According to DD-PBE0, an O vacancy with one H inside, in amorphous SnZnO (cation ratio Sn:Zn = 2:1) (remark: a learned potential made the glass; not checked against measurements) has a site-to-site standard deviation of the H incorporation energy into the vacancy from H$_{2}$ gas, per H, q = 0 (empty) and q = +1 (filled), E$_{F}$ at the CBM of 0.49 eV and a site-to-site standard deviation of the H incorporation energy into the vacancy from H$_{2}$ gas, per H, q = +2 (empty) and q = +1 (filled), E$_{F}$ at the CBM of 0.43 eV. At the DD-PBE0 level, an O vacancy holding one H in amorphous Sn-Zn oxide (Sn:Zn = 1:1) (remark: a learned potential made the glass; not checked against measurements) shows a site-to-site standard deviation of the H incorporation energy into the vacancy from H$_{2}$ gas, per H, q = 0 (empty) and q = +1 (filled), E$_{F}$ at the CBM of 0.43 eV and a site-to-site standard deviation of the H incorporation energy into the vacancy from H$_{2}$ gas, per H, q = +2 (empty) and q = +1 (filled), E$_{F}$ at the CBM of 0.35 eV. At the HISS level, two H at a single O vacancy site in amorphous In Zn oxide with In and Zn in the atomic ratio 1:1 (remark: a learned potential made the glass; not checked against measurements) shows a site-to-site standard deviation of the H incorporation energy into the vacancy from H$_{2}$ gas, per H, q = 0 (empty) and q = 0 (filled), E$_{F}$ at the CBM of 0.14 eV. At the r2SCAN level, H_O (one H on an O site) in amorphous In-Si-Zn oxide with In:Si:Zn = 3:1:2 (remark: a learned potential made the glass; not checked against measurements) shows a site-to-site standard deviation of the H incorporation energy into the vacancy from H$_{2}$ gas, per H, q = 0 (empty) and q = +1 (filled), E$_{F}$ at the CBM of 0.59 eV and a site-to-site standard deviation of the H incorporation energy into the vacancy from H$_{2}$ gas, per H, q = +2 (empty) and q = +1 (filled), E$_{F}$ at the CBM of 0.33 eV.